Computed values

Compound & Space group & System & experimental value & Theory & Result \\
\hline
trigonal Au3Ca3Mg2 & P-31m, trigonal & neutral calcium-on-gold antisite defect, 48 atoms per supercell, pure elements as reference & - & PET-OMAD-S (machine-learned potential) & formation enthalpy 2.31 eV \\
monoclinic C3Hf8N2 & C2/m, monoclinic & - & - & r²SCAN & electronic density of states near the Fermi level (within about 0.4 eV) 0.375 states/eV per atom \\
cubic InNi4Pd & F-43m, cubic & cadmium substitutional on indium, 1/4 substitution & - & r²SCAN+rVV10 & electronic density of states near the Fermi level (within about 0.4 eV) 1.077 states/eV per atom \\
La5CS4 & - & (110) film, about 13 Å thick ({210} on the underlying cubic axes), with Gd for the outermost La & - & GGA-PBEsol & computed band gap E_g 0.00 eV \\
trigonal S2Se2SnV & P-3m1, trigonal & - & - & rev-vdW-DF2 & electronic density of states near the Fermi level (within about 0.4 eV) 0.397 states/eV per atom; spin polarisation of the electronic states near the Fermi level 63.04 %; largest atomic spin magnetic moment 1.152 Bohr magnetons \\
tetragonal Co4Pt5Zn & P4/mmm, tetragonal & - & - & r²SCAN & lattice constant a 2.710 Å; c 18.44 Å; mass per unit volume 15.66 g/cm³; nearest-neighbor distance averaged over all atoms 2.652 Å; minimum nearest-neighbour distance 2.641 Å \\
Ni & - & - & saturation moment per atom 0.61 μB (fcc, 298 K) & LDA & magnetic moment per atom 0.58 μB/atom \\
Ti5Mo3C2N2 & C2 & neutral Ti vacancy (site 1 of 4), 36-atom cell & - & BEEF-vdW & electronic density of states near the Fermi level (within about 0.4 eV) 0.567 states/eV per atom \\